Simulation summary

We ran DFT (r2SCAN) on monoclinic Co2Fe4TeSe5 in No. 6 (element: Fe) and found that its site-to-site spread in ⁵⁷Fe isomer shift (δ_max − δ_min) is 0.02 mm/s and its ⁵⁷Fe Mössbauer quadrupole splitting ΔE_Q is 0.74 mm/s.